First-principles data

| Crystal | Symmetry | Method | Result |
|---|---|---|---|
| kilchoanite (tricalcium disilicate) | - | r2SCAN meta-GGA | second-order elastic constant C$_{11}$ 134 GPa; second-order elastic constant C$_{12}$ 60.8 GPa; second-order elastic constant C$_{13}$ 60.7 GPa; second-order elastic constant C$_{22}$ 169 GPa; second-order elastic constant C$_{23}$ 64.4 GPa; second-order elastic constant C$_{33}$ 153 GPa |
| TiTaNb$_{4}$ | C2/m | r2SCAN meta-GGA | second-order elastic constant C$_{46}$ 1.8 GPa |
| YMg$_{4}$Ag | Pmma | r2SCAN meta-GGA | second-order elastic constant C$_{44}$ 38.6 GPa; second-order elastic constant C$_{55}$ 28.8 GPa; second-order elastic constant C$_{66}$ 55.7 GPa |
| Sc2CrMn3 | C2 | r2SCAN meta-GGA | second-order elastic constant C$_{11}$ 145 GPa; second-order elastic constant C$_{12}$ 39.6 GPa; second-order elastic constant C$_{13}$ 15.9 GPa; second-order elastic constant C$_{22}$ 119 GPa; second-order elastic constant C$_{23}$ 32.7 GPa; second-order elastic constant C$_{33}$ 131 GPa |
| La$_{2}$UN$_{4}$ | Pbam | r2SCAN meta-GGA | second-order elastic constant C$_{11}$ 266 GPa; second-order elastic constant C$_{12}$ 118 GPa; second-order elastic constant C$_{13}$ 87.3 GPa; second-order elastic constant C$_{22}$ 210 GPa; second-order elastic constant C$_{23}$ 114 GPa; second-order elastic constant C$_{33}$ 265 GPa |
| KSrPS4 | Pnma | r2SCAN+rVV10 | second-order elastic constant C$_{11}$ 36.9 GPa; second-order elastic constant C$_{12}$ 12.2 GPa; second-order elastic constant C$_{13}$ 18.3 GPa; second-order elastic constant C$_{22}$ 57.2 GPa; second-order elastic constant C$_{23}$ 12.6 GPa; second-order elastic constant C$_{33}$ 30.2 GPa |
| MgCoB$_{4}$ | Pbam | r2SCAN meta-GGA | second-order elastic constant C$_{44}$ 134 GPa; second-order elastic constant C$_{55}$ 135 GPa; second-order elastic constant C$_{66}$ 224 GPa |
| Mo$_{2}$CuAl$_{5}$ | P4/mmm | r2SCAN meta-GGA | second-order elastic constant C$_{11}$ 265 GPa; second-order elastic constant C$_{12}$ 147 GPa; second-order elastic constant C$_{13}$ 68.5 GPa; second-order elastic constant C$_{33}$ 321 GPa; second-order elastic constant C$_{44}$ 114 GPa; second-order elastic constant C$_{66}$ 174 GPa |
| C$_{24}$H$_{28}$N$_{2}$ | P$\bar{1}$ | r2SCAN+rVV10 | second-order elastic constant C$_{44}$ 5.8 GPa; second-order elastic constant C$_{55}$ 5.4 GPa; second-order elastic constant C$_{66}$ 9.5 GPa; second-order elastic constant C$_{14}$ 0.4 GPa; second-order elastic constant C$_{15}$ -0.8 GPa; second-order elastic constant C$_{16}$ -2.1 GPa |
| Ca$_{3}$Ce$_{2}$ThN$_{6}$ | C2/m | r2SCAN meta-GGA | second-order elastic constant C$_{46}$ 12.3 GPa |
| Cd(XeF$_{2}$)(BF$_{4}$)$_{2}$ | P2$_{1}$/c | r2SCAN+rVV10 | second-order elastic constant C$_{46}$ -4.3 GPa |
| aubertite (CuAl(SO$_{4}$)$_{2}$Cl·14H$_{2}$O) | - | r2SCAN+rVV10 | second-order elastic constant C$_{44}$ 13.2 GPa; second-order elastic constant C$_{55}$ 7.5 GPa; second-order elastic constant C$_{66}$ 14.0 GPa; second-order elastic constant C$_{14}$ 0.3 GPa; second-order elastic constant C$_{15}$ 0.4 GPa; second-order elastic constant C$_{16}$ 0.3 GPa |